[rev-vdW-DF2] Al2InPd8 [P-1, No. 2], neutral Pd-site vacancy (next to 1 Al, 2 In and 9 Pd), 33-atom supercell, referenced to the pure elements (remark: doubtful: it includes the strain energy of another functional's geometry): E_f = 1.4 eV
[r²SCAN+rVV10] Cu3Ni2Ba [Cmcm, No. 63]: D(E) averaged from about 0.4 eV below to about 0.4 eV above E_F = 0.704 states/eV per atom